{"formula": "Ag2 Cu1", "sg": "#194", "case": "lattice parameters set to Pt2Cu values", "xc": "AM05", "electronic density of states near the Fermi level (within about 0.2 eV) [states/eV per atom]": 0.260}